Simulation summary

At the r2SCAN level, trigonal MnCu4Ga (P-3m1) shows a largest atomic magnetic moment of 3.66 μB, a magnetization of 0.00 T, an absolute spin polarisation at the Fermi level of 0.00 % and an energetic preference for ferromagnetism over the lowest-lying alternative ordering of -181 meV per magnetic atom.